First-principles data

The reaction [C6H5N]H* + TiBr4 → [C6H5N]TiBr3* + HBr at a full inhibitor layer of aniline (bound by aniline → C6H6N* + ½ H2; 4.5 per nm²), less one molecule per cell, on bare TiN(100) surface (1.78 nm² cell, gas at 10 Pa) was studied in transition-state theory on rev-vdW-DF2//r2SCAN+rVV10 (remark: not checked against measurements; from a constrained structure, not a true saddle; the top may be a constrained point on the way into the layer; with estimated vibrations), where its Arrhenius activation energy Ea with the adsorbed state as initial state, T = 400 °C equals 0.72 eV, its base-10 logarithm of the unimolecular rate constant from the adsorbed state in s⁻¹ at 400 °C equals 6.8 and its base-10 logarithm of the reactive sticking coefficient, 400 °C equals -7.0.

Within transition-state theory on r2SCAN+rVV10, the reaction Ru(PhEt)(Et-chd) → Ru(PhEt)* + Et-chd* (Ru(PhEt)(Et-chd) = (1-ethyl-1,4-cyclohexadiene)(ethylbenzene)ruthenium) at a full inhibitor layer of aniline (bound by aniline → C6H6N* + ½ H2; 5.4 per nm²) on bare copper(111) (1.48 nm² cell, gas at 10 Pa) (remark: not checked against measurements; a surface atom is drawn up, over an unknown barrier; from a constrained structure, not a true saddle; with estimated vibrations) is found to have an Arrhenius activation energy Ea with the adsorbed state as initial state, T = 250 °C of 3.92 eV, a lg(A/s⁻¹) for the forward reaction of the adsorbed reactant, T = 250 °C of 15.9, a base-10 logarithm of the unimolecular rate constant from the adsorbed state in s⁻¹ at 250 °C of -21.9 and a base-10 logarithm of the reactive sticking coefficient, 250 °C of -35.5.

The reaction [C4H9O3P]H* + Hf(NMe2)4 → [C4H9O3P]Hf(NMe2)3* + HNMe2 (Hf(NMe2)4 = tetrakis(dimethylamido)hafnium) at a full inhibitor layer of butylphosphonic acid (bound by BuPO3H2 → PC4H10O3* + ½ H2; 5.4 per nm²), less one molecule per cell, on bare cobalt(0001) (1.47 nm² cell, gas at 10 Pa) was studied in transition-state theory on r2SCAN+rVV10 (remark: not checked against measurements; an unconfirmed saddle; with estimated vibrations), where its Arrhenius activation energy Ea with the adsorbed state as initial state, T = 250 °C equals 1.52 eV, its lg(A/s⁻¹) for the forward reaction of the adsorbed reactant, T = 250 °C equals 9.9, its base-10 logarithm of the unimolecular rate constant from the adsorbed state in s⁻¹ at 250 °C equals -4.8, its base-10 logarithm of the reverse rate coefficient in s⁻¹ at 250 °C equals 10.0 and its base-10 logarithm of the reactive sticking coefficient, 250 °C equals -19.1.

The reaction MoH(C5H5)2* + H2 → MoH2(C5H5)2* + H* (with that H on an atom that held the fragment, and then MoC10H12 leaves to the gas) on β-Si3N4(0001) with 6.0 OH and 6.0 NH per nm², carrying the product of O-H* + MoCp2H2 → O-MoH(C5H5)2* + H2 (1.50 nm² cell, gas at 10 Pa) was studied in transition-state theory on rev-vdW-DF2//r2SCAN+rVV10 (remark: not checked against measurements; the slab has a lower form), where its Arrhenius activation energy Ea with the adsorbed state as initial state, T = 250 °C equals 1.30 eV, its base-10 logarithm of the unimolecular rate constant from the adsorbed state in s⁻¹ at 250 °C equals -2.1, its base-10 logarithm of the reverse rate coefficient in s⁻¹ at 250 °C equals -0.5, its kB T² d ln k_des/dT for the gaseous product at 250 °C equals 0.71 eV, its common logarithm of k_des in s⁻¹ for the volatile product at 250 °C equals 11.5 and its base-10 logarithm of the reactive sticking coefficient, 250 °C equals -14.7.